Calculations on Fe2Ge [P63/mmc] with HSE06 (remark: doubtful) yield a lowest Γ-point phonon frequency excluding acoustic modes (imaginary reported as negative) of -184.2 1/cm.
Calculations on In3AlAs2Bi2 [P3m1] (lattice parameters set to In3AlAs2Sb2 values) with r2SCAN yield a lowest Γ-point phonon frequency excluding acoustic modes (imaginary reported as negative) of 11.92 1/cm.